Calculated properties

PET-OMat-S (machine-learned potential) gives TiHfSr2O6 in P4/mmm, no. 123 (uniaxially strained by -1% along [100]) a mean atomic volume of 13.2 Å³ per atom.

optB88-vdW gives Pt2SnTe6 in P-3m1, no. 164 (uniaxially strained by -0.8% along [0001]) a mean atomic volume of 28.6 Å³ per atom.

PBE+U gives NiK2Ge2O6 in C2221, no. 20 a mean atomic volume of 16.2 Å³ per atom.

RPBE predicts that TiMg2GeO6 in R3, no. 146 ((0001) biaxial strain, ε = +3.6%) has a mean atomic volume of 11.3 Å³ per atom.